Computed values

HfRh4Zn2Si [P4/mmm] by DFT-HSE06 → density of states within about 0.2 eV of the Fermi level 0.157 states/eV per atom, shear modulus (Hill average) 84.99 GPa, Young's modulus (Hill average) 225.3 GPa, elastic constant C11 324.9 GPa, elastic constant C12 135.8 GPa, elastic constant C13 184.7 GPa
K2GaBiO4 [P2/m] by DFT-PBEsol → electron effective mass 0.59 m_e